Calculations on HfSi3O8 in P2/m, no. 10 with HSE06@PBE yield a computed band gap of 3.74 eV. Calculations on Pb2Sn2SeS3 in Cmmm, no. 65 with DFT (PBEsol) yield a computed band gap of 0.00 eV.